Simulation summary

crystal	theory	remark	result
GdSi₂ contact to ZnS(110)	r²SCAN with HSE06 band edges	this method failed its lab check; 4f levels left out	φBn 1.22 eV; φBp 2.14 eV
ZrW₂ contact to AlSb(001)	DFT-r2SCAN	-	interface energy 0.70 J/m^2